Simulation summary

Compound & Symmetry & Case & Theory & Result \\
\hline
Lu3Os & Pnma & - & r2SCAN meta-GGA & density of states at the Fermi level with spin-orbit coupling 0.65 per eV per atom; atomization energy per atom with SOC 5.39 eV atom⁻¹ \\
Pt7Ge2Sb & I4/mmm & - & r2SCAN meta-GGA & density of states at the Fermi level 0.29 per eV per atom \\
Cu6I5Cl & P3m1 & - & r2SCAN+rVV10 & ΔHf -0.23 eV atom⁻¹ \\
La3Cu2Si4 & C2/m & - & r2SCAN meta-GGA & density of states at the Fermi level 0.48 per eV per atom \\
Ti2Mn3Ga & P6_3/mmc & - & r2SCAN meta-GGA & imaginary dielectric function ε2 (interband only) at 0.5 eV 61; imaginary dielectric function ε2 (interband only) at 0.75 eV 50; imaginary dielectric function ε2 (interband only) at 1 eV 39; imaginary dielectric function ε2 (interband only) at 1.25 eV 33; imaginary dielectric function ε2 (interband only) at 1.5 eV 32; imaginary dielectric function ε2 (interband only) at 2 eV 25 \\
Cr2O5 (dichromium pentoxide) & P2_12_12_1 & - & r2SCAN+U & saturation magnetisation μ_0M_s 0.24 T \\
Ba3AgSi2O8 & C2/m & - & r2SCAN meta-GGA & me* (DOS) 4.2 mₑ; effective density of states at the conduction band edge at 300 K 2.2e+20 cm⁻³; splitting between the lowest CB and the next like-spin CB 4.37 eV; mh* 3.6 mₑ; hole density-of-states effective mass 3.7 mₑ; effective valence band density of states (300 K) 1.8e+20 cm⁻³ \\
ZnVMoO4 & C2/c & - & r2SCAN+U & stiffness matrix element C11 251 GPa; stiffness matrix element C12 151 GPa; stiffness matrix element C13 139 GPa; stiffness matrix element C22 265 GPa; stiffness matrix element C23 141 GPa; stiffness matrix element C33 234 GPa \\
K2ZnZr2F12·6H2O & P2_1/c & - & r2SCAN shifted to the HSE06 gap & n(589 nm) at 47° from c 1.45; refractive index at 589 nm for light polarized along b 1.47; RI at 589 nm (vibration direction 23° from a) 1.47 \\
CuRh5Se8 & F-43m & - & r2SCAN meta-GGA & average volume per atom 19.6 Å3/atom \\
SrRuVO6 & P3 & - & r2SCAN meta-GGA & splitting between the top valence band and the next same-spin band 0.04 eV \\
CoIr3 & Pmmm & 193Ir Mössbauer spectrum & r2SCAN meta-GGA & mean isomer shift δ with respect to metallic iridium 0.39 mm/s \\